compound & symmetry & theory & remark & formation energy per atom [eV atom⁻¹] & experiment \\
\hline
BiAs2Te3 & P-3m1 & GGA-PBEsol & doubtful: it includes the strain energy of another functional's geometry & -0.05 & - \\
tetragonal SrMnGe & P4/nmm & SevenNet-0 (machine-learned potential) & - & -0.33 & - \\
orthorhombic ZnFe$_{2}$O$_{4}$ & Imma & r²SCAN & - & -1.65 & ZnFe2O4 (Fd-3m): formation enthalpy -1171.6 kJ/mol, or -1.7347 eV/atom (298 K) \\
orthorhombic Sn$_{2}$Cd$_{3}$S$_{3}$Se$_{2}$ & Imm2 & GGA-PBEsol & - & -0.37 & - \\
tetragonal TaRuN & P4/nmm & OFR2 & - & -0.70 & - \\
trigonal IrSF & P3m1 & LDA & - & -0.97 & - \\
orthorhombic MgGa$_{2}$O$_{4}$ & Cmce & vdW-DF2 & - & -2.32 & - \\
trigonal Cu$_{2}$SnBi & P3m1 & optB88-vdW & doubtful: it includes the strain energy of another functional's geometry & 0.17 & - \\
tetragonal Cs$_{2}$La$_{2}$Bi$_{2}$S & I4/mmm & PET-MAD-S 1.6 (machine-learned potential) & - & -1.30 & - \\
hexagonal TiFeAs & P$\bar{6}$2m & GGA-PBEsol & - & -0.77 & - \\
PdAlCl6 & P-1 & r²SCAN & - & -1.02 & - \\
monoclinic Ba$_{2}$TiO$_{2}$S$_{2}$ & P2$_{1}$/m & MACE-MPA-0 (machine-learned potential) & - & -2.52 & - \\
monoclinic AgCu$_{2}$Sn$_{4}$ & C2/m & r²SCAN & - & 0.10 & - \\
orthorhombic HfSn$_{2}$SiO$_{8}$ & Pmm2 & GGA-PBEsol & - & -2.38 & - \\
cubic TiMnRhGe & F$\bar{4}$3m & BLYP & - & -0.41 & - \\
tetragonal SrHg$_{2}$Ga$_{2}$ & P4/nmm & MACE-MPA-0 (machine-learned potential) & - & -0.33 & - \\
tetragonal Cu$_{3}$NbSe$_{4}$ & I$\bar{4}$2m & LDA & doubtful: it includes the strain energy of another functional's geometry & -0.19 & - \\
hexagonal SrAu$_{2}$ & P6/mmm & HSE & doubtful: it includes the strain energy of another functional's geometry & -0.69 & - \\
cubic MnPd$_{2}$Li & Fm$\bar{3}$m & RPA@PBEsol & doubtful: it includes the strain energy of another functional's geometry & -0.43 & - \\
AlGaSe2Te & R3m & HSE06+D3(BJ) & doubtful: it includes the strain energy of another functional's geometry & -0.64 & - \\
Sc3Pd2Al3Ga & P-6 & PBEsol+D3(BJ)-ATM & - & -0.82 & - \\
cubic ordered In$_{0.5}$Ga$_{0.5}$Se & Fd$\bar{3}$m & rSCAN & doubtful: it includes the strain energy of another functional's geometry & -0.47 & - \\
trigonal HfMo$_{3}$V$_{2}$N$_{6}$ & P3m1 & GGA-PBEsol & - & -0.97 & - \\
orthorhombic MoPd$_{2}$Cu & Fmmm & GGA-PBEsol & doubtful: it relaxed to a cell whose proportions differ from the given one's by over 8% & 0.02 & - \\